[PET-MAD-S 1.6 (machine-learned potential)] lutetium(III) fluoride (LuF3) (space group P-3m1, no. 164), under biaxial strain of +2.4% in the (0001) plane: energy relative to the unstrained structure = 9.935 meV atom⁻¹, ⟨σ_∥⟩ (tension positive) = 4.559 GPa
[DFT-LDA] dibismuth tritelluride (Bi2Te3) (space group R-3m, no. 166), under biaxial strain of +0.8% in the (0001) plane: energy relative to the unstrained structure = 0.905 meV atom⁻¹, ⟨σ_∥⟩ (tension positive) = 0.541 GPa
[Stillinger-Weber (force field)] Zn2STe (space group P3m1), -0.75% uniaxial strain along [1-100]: energy relative to the unstrained structure = 0.525 meV atom⁻¹, uniaxial stress (tension positive) = -0.919 GPa
[PBE+D3(BJ)] palladium disulfide (PdS2) (space group Pbca, no. 61), under biaxial strain of -0.8% in the (010) plane: energy relative to the unstrained structure = 1.239 meV atom⁻¹, ⟨σ_∥⟩ (tension positive) = -1.221 GPa
[GFN1-xTB (tight binding)] B6N3AsP2 (space group Cm, no. 8), under biaxial strain of +1% in the (001) plane: energy relative to the unstrained structure = 3.222 meV atom⁻¹, ⟨σ_∥⟩ (tension positive) = 5.577 GPa
[Stillinger-Weber (force field)] CdZn3S2Te2 (space group Cmm2, no. 35), under biaxial strain of +1% in the (010) plane: energy relative to the unstrained structure = 1.977 meV atom⁻¹, ⟨σ_∥⟩ (tension positive) = 1.239 GPa
[rSCAN] GaAl2PAs2 (space group P3m1, no. 156), under biaxial strain of +0.75% in the (0001) plane: energy relative to the unstrained structure = 1.345 meV atom⁻¹, ⟨σ_∥⟩ (tension positive) = 1.334 GPa
[PET-MAD-S 1.6 (machine-learned potential)] InAl3N4 (space group Cm), +1.5% uniaxial strain along [010]: energy relative to the unstrained structure = 2.374 meV atom⁻¹, uniaxial stress (tension positive) = 4.235 GPa
[GGA-PBE] Bi2VAsO8 (space group I-4, no. 82), under biaxial strain of +0.8% in the (110) plane: energy relative to the unstrained structure = 0.842 meV atom⁻¹, ⟨σ_∥⟩ (tension positive) = 1.392 GPa
[DFT-LDA] β-indium(II) selenide, +1.6% biaxial (0001) strain at constant perpendicular cell length: energy relative to the unstrained structure = 4.066 meV atom⁻¹, ⟨σ_∥⟩ (tension positive) = 1.369 GPa
[EAM (force field)] Fe3CoPt3Ni5 (space group Pmm2, no. 25), under biaxial strain of -0.75% in the (001) plane: energy relative to the unstrained structure = 0.553 meV atom⁻¹, ⟨σ_∥⟩ (tension positive) = -1.020 GPa
[WC] RuPt (space group P4/mmm), -1.6% biaxial strain in the (001) plane (remark: doubtful): energy relative to the unstrained structure = 10.36 meV atom⁻¹